Calculated properties

| compound | space group | case | functional | computed band gap [eV] | experiment |
|---|---|---|---|---|---|
| bixbyite In2O3 | Ia-3 | +2.4% biaxial strain in the (001) plane | HSE12s | 2.7 | unstrained In2O3 (Ia-3): band gap = 2.6 eV |